Simulation summary

amorphous SiO2 with 4.1 OH per nm², band of the O-C stretch of CH2 bonded to C and O (mixed with the C-C stretch of CH3 bonded to C; one mode per cell) at the reacting site after the step O-H* + SiMe3(OEt) → O-SiMe2(OEt)* + CH4, 1.5 nm² cell by r2SCAN+rVV10 (remark: not checked against measurements; one small patch, and a learned potential made the glass; the product may have lower forms) -> IR intensity per cell from the dynamic dipole normal to the surface 4.8 km/mol